Compound  Case  Functional  Remark  Result
the reaction Ta(CH3)3Cl2* + AlH2* → Ta(CH3)3Cl* + AlH2Cl* on Al-terminated Al3Ta(110)  -  harmonic transition-state theory on optB88-vdW//rev-vdW-DF2  the same calculation in rev-vdW-DF2 missed its lab check on barriers; the path may rise further; only an estimate, as no saddle converged  log₁₀(k_−1/s⁻¹), reverse step, per site with θ = 1 for each reacting adsorbate, T = 300 °C -5.8
MoOI3* → MoOI2* + I* on Mo(110) precovered with 14.3 Si/nm²  cell cross-section 1.12 nm^2  harmonic transition-state theory on RPBE//rev-vdW-DF2  the surface itself rearranges  log₁₀(k_−1/s⁻¹), reverse step, per site with θ = 1 for each reacting adsorbate, T = 300 °C 10.6
*AlHCl → *AlCl + *H on the Al/Co-terminated CoAl(110) facet  -  harmonic transition-state theory on optB88-vdW//rev-vdW-DF2  the same calculation in rev-vdW-DF2 missed its lab check on barriers  log₁₀(k_−1/s⁻¹), reverse step, per site with θ = 1 for each reacting adsorbate, T = 300 °C 11.7
the reaction SiH3OC(CF3)(CHC(CF3)(O))* → SiH2OC(CF3)(CHC(CF3)(O))* + H* on Ir(111)  -  harmonic transition-state theory on rev-vdW-DF2  this method missed its lab check on barriers; a pose with a barely broken bond is lower; the path may rise further; it probably has a faster way to split; only an estimate, as no saddle converged  log₁₀(k_−1/s⁻¹), reverse step, per site with θ = 1 for each reacting adsorbate, T = 300 °C -14.1
the reaction Al(CH3CH(CH3)O)(C2H5)2* → Al(CH3CH(CH3)O)(C2H5)* + C2H5* on Al-terminated Al3Ti(110)  -  harmonic transition-state theory on r2SCAN+rVV10//rev-vdW-DF2  the same calculation in rev-vdW-DF2 missed its lab check on barriers; no saddle, as the path falls straight to the products; a reactant or product has no intact minimum  log₁₀(k_−1/s⁻¹), reverse step, per site with θ = 1 for each reacting adsorbate, T = 300 °C 11.0
reaction of an adsorbed hydrogen atom with TiCl4* to produce surface-bound TiCl3 and HCl species on the Si-terminated C49-TiSi2(021) facet (unit cell with a < c < b)  -  harmonic transition-state theory on RPBE//rev-vdW-DF2  the surface itself rearranges; the path may rise further; only an estimate, as no saddle converged  log₁₀(k_−1/s⁻¹), reverse step, per site with θ = 1 for each reacting adsorbate, T = 300 °C 13.1
CCN* → CN* + C* reaction on aluminum-terminated θ-CuAl2(001)  -  harmonic transition-state theory on r2SCAN+rVV10//rev-vdW-DF2  the same calculation in rev-vdW-DF2 missed its lab check on barriers; the surface itself rearranges; a lower minimum than the products' lies just after the saddle  log₁₀(k_−1/s⁻¹), reverse step, per site with θ = 1 for each reacting adsorbate, T = 300 °C 2.4
reaction Si3H8* → SiH3SiH2* + SiH3* on Si-terminated tetragonal MoSi2(112) precovered with 12.1 O per nm²  cell cross-section 1.24 nm^2  harmonic transition-state theory on RPBE//rev-vdW-DF2  the surface itself rearranges; the layer has a lower arrangement that the search missed; may include a further rebuilding of the surface; a lower path, on which other bonds change too, may exist; only an estimate, as no saddle converged  log₁₀(k_−1/s⁻¹), reverse step, per site with θ = 1 for each reacting adsorbate, T = 300 °C 4.9
splitting of chemisorbed CH3CCH into adsorbed CH2CCH and a hydrogen adatom on Al-terminated RuAl(100)  -  harmonic transition-state theory on rev-vdW-DF2  this method missed its lab check on barriers  log₁₀(k_−1/s⁻¹), reverse step, per site with θ = 1 for each reacting adsorbate, T = 300 °C 1.6; log₁₀ of the surface reaction probability per collision from the gas phase at 300 °C -1.7
reaction Rh(acac)(cod)* → Rh(cyclo[CH2CH2CHCHCH2CHCHCH])(acac)* + H* on Rh(111)  acac: acetylacetonate, cod: 1,5-cyclooctadiene  harmonic transition-state theory on RPBE//rev-vdW-DF2  -  log₁₀(k_−1/s⁻¹), reverse step, per site with θ = 1 for each reacting adsorbate, T = 300 °C 5.4; log₁₀ of the surface reaction probability per collision from the gas phase at 300 °C -19.7
reaction W((CH3)3CN)(N(CH3)2)* → W((CH3)3CN)* + N(CH3)2* on W(110)  -  harmonic transition-state theory on r2SCAN+rVV10//rev-vdW-DF2  the same calculation in rev-vdW-DF2 missed its lab check on barriers; a bond is so stretched that an adsorbate may be little more than its pieces; a ligand is bound by another atom than usual  log₁₀(k_−1/s⁻¹), reverse step, per site with θ = 1 for each reacting adsorbate, T = 300 °C 2.8
the reaction CH3OH* → CH2OH* + H* on Ru(10-15) precovered with 1.8 PhEt per nm²  1.69 nm² cell, PhEt: ethylbenzene  harmonic transition-state theory on RPBE//rev-vdW-DF2  -  log₁₀(k_−1/s⁻¹), reverse step, per site with θ = 1 for each reacting adsorbate, T = 300 °C 3.1